compound, symmetry, system, theory, remark, result
Sr5In, P21/c, (100) surface, RPBE, -, DFT-RPBE adsorption energy E_ads of N -0.80 eV
La4IrCu2Si3HI, P3m1, -, r2SCAN meta-GGA, -, formation energy from the elements -0.88 eV atom⁻¹
Ba₄Sb₃, I4̄3d, -, r²SCAN+rVV10, -, modulus of rigidity (G) 16 GPa; E-modulus 40 GPa
HfCoSn, F-43m, -, r2SCAN meta-GGA, -, formation energy from the elements -0.35 eV atom⁻¹
RbPrO2, R-3m, -, HSE06 hybrid DFT, 4f levels left out, theoretical lowest direct bandgap 4.81 eV; theoretical SOC-corrected band gap 4.73 eV
TlNdSe2, R-3m, -, r²SCANh, 4f levels left out, theoretical electronic band gap 1.94 eV
MnAlSi, I4mm, "(110) surface, no spin", r2SCAN meta-GGA, -, workfunction 4.30 eV
Hf4AsN4Te, Cmmm, -, r2SCAN meta-GGA, -, theoretical density 9.48 g/cm3; cohesive energy 6.45 eV atom⁻¹; total DOS at the Fermi energy 0.10 per eV per atom
Ga₃MoTe₅, P312, H interstitial, "r²SCAN+rVV10, against HSE06's band edges", -, "donor CTL below the CB minimum 0.76 eV; acceptor level position above E_v 0.47 eV; ionization energy of the deepest defect level, measured from the nearer band edge 0.47 eV; formation energy of interstitial H⁺ with the Fermi level at the valence band maximum 1.23 eV"
In₇AsP₆, R3, -, DD-RSH-CAM with spin-orbit coupling, -, "theoretical smallest vertical gap relative to the band gap E_g, both from DD-RSH-CAM 0.00 eV"
Na₂Ba(O₂)(SO₄), Cmc2₁, -, HSE06 hybrid DFT, -, theoretical lowest direct bandgap 4.36 eV; theoretical SOC-corrected band gap 4.36 eV
Bi₂ZnS₄, Fd3̄m, -, r2SCAN meta-GGA, -, cell volume per atom 25.0 A^3/atom